Computed values

Crystal & Space group & System & Functional & Remark & Result \\
\hline
3C-SiC & F-43m & Y on Si's site, charge +1, 2 unpaired electrons, no free-carrier scattering & r2SCAN + T-matrix and Boltzmann transport & this method missed its lab check on dopants that give free carriers; the defect's scattering is probably a little low; leaves out scattering by the defect's spin or reorientation; may not be converged in the phonon mesh & phonon thermal conductivity at 300 K and a defect density of 1 × 10¹⁷ cm⁻³ 500 W/m·K; phonon heat conductivity for 1 × 10¹⁸ defects per cubic centimetre at 300 K 471 W/m·K; κ$_{ph}$ (T = 300 K, n$_{def}$ = 1 × 10¹⁹ cm⁻³) 363 W/m·K; phononic thermal conductivity at 300 K with 1 × 10²⁰ defects per cubic centimeter 169 W/m·K \\
monoclinic HfO2 & P21/c & Mn on Hf's site, charge -2, 5 unpaired electrons, no free-carrier scattering, 1e20 defects/cm³, averaged over directions & PBEsol (partly with r2SCAN force constants) + T-matrix and Boltzmann transport & the same calculation in r2SCAN missed its lab check on dopants that give free carriers; the defect's scattering is probably a little low; leaves out scattering by the defect's spin or reorientation; the host's anharmonic force constants fit less well than usual & lattice thermal conductivity at 300 K with a boundary scattering length of 20 nm 4.82 W/m·K; lattice thermal conductivity at 300 K with a boundary scattering length of 100 nm 7.29 W/m·K; lattice thermal conductivity at 300 K with a boundary scattering length of 1000 nm 10.0 W/m·K \\
α-Al₂O₃ & R3̄c, No. 167 & substitutional Bi on the Al site, charge +2, no free-carrier scattering, averaged over directions & PBEsol (partly with r2SCAN force constants) + T-matrix and Boltzmann transport & the same calculation in r2SCAN missed its lab check on dopants that give free carriers; the defect's scattering is probably a little low; may not be converged in the phonon mesh & phonon thermal conductivity at 300 K and a defect density of 1 × 10¹⁷ cm⁻³ 36.4 W/m·K; phonon heat conductivity for 1 × 10¹⁸ defects per cubic centimetre at 300 K 36.0 W/m·K; κ$_{ph}$ (T = 300 K, n$_{def}$ = 1 × 10¹⁹ cm⁻³) 33.2 W/m·K; phononic thermal conductivity at 300 K with 1 × 10²⁰ defects per cubic centimeter 23.3 W/m·K; lattice thermal conductivity at 300 K for a defect concentration of 1 × 10²¹ cm⁻³ 9.26 W/m·K \\
wurtzite GaN & P63mc & La on Ga's site, charge +1, 1 unpaired electron, no free-carrier scattering, 1e20 defects/cm³, averaged over directions & r2SCAN + T-matrix and Boltzmann transport & this method missed its lab check on dopants that give free carriers; the defect's scattering is probably a little low; leaves out scattering by the defect's spin or reorientation; rough, as its electronic state depends on the k-points; sensitive to a small gap between the defect's levels & κ$_{lat}$ at 300 K with the defect modeled as a pure force-constant perturbation 76.1 W/m·K \\